First-principles data

When random substitution of aluminum by gold in Al2 Au1 [Fm-3m, cubic] (5.8 defects per 100 lattice sites, i.e. 9% of the Al sublattice) is calculated with LDA on PBEsol geometries, the DOS at EF is 0.32 states/(eV atom).
When the vapor-phase elimination of atomic F from C2HF to give C2H (parent molecule: fluoroacetylene) is calculated with ωB97M-V//ωB97X-D3(BJ) (remark: not checked against measurements), the bond dissociation energy (BDE) at 0 K is 5.75 eV.